Computed values

| compound | space group | system | method | result |
|---|---|---|---|---|
| intermetallic TiCu | P$\bar{6}$m2, hexagonal | (11$\bar{2}$0) face, slab thickness = 6.6 Å | LDA | density of states within about 0.2 eV of the Fermi level 1.216 states/eV per atom |
| Co$_{3}$Se$_{4}$ (cobalt selenide) | - | slab model of the (001) surface, roughly 11 Å in thickness, outermost Se sites occupied by Te | r2SCAN | density of states within about 0.2 eV of the Fermi level 0.813 states/eV per atom |
| TaSe$_{2}$ (tantalum selenide) | P6$_{3}$/mmc, hexagonal | 2D slab, N = 4 layers | LDA (VWN) | density of states within about 0.2 eV of the Fermi level 0.821 states/eV per atom |
| CuAu-type NaBi | - | - | PBE | density of states within about 0.2 eV of the Fermi level 0.403 states/eV per atom |
| PdFe3 | Fm-3m | (110) surface, 4.1 Å film | PBEsol | density of states within about 0.2 eV of the Fermi level 0.987 states/eV per atom; spin polarisation near the Fermi level -63.50 %; largest spin moment on one atom 2.930 μB |
| intermetallic YGa$_{2}$ | P6/mmm, hexagonal | (11$\bar{2}$0) face, slab thickness = 12.7 Å | PBEsol | density of states within about 0.2 eV of the Fermi level 0.645 states/eV per atom |
| intermetallic RhAl$_{3}$ | P4/mmm, tetragonal | (110) face, slab thickness = 6.1 Å | PBE | density of states within about 0.2 eV of the Fermi level 0.654 states/eV per atom |
| intermetallic AuCu | Pmmn, orthorhombic | (100) face, slab thickness = 4.2 Å | PBEsol | density of states within about 0.2 eV of the Fermi level 0.344 states/eV per atom |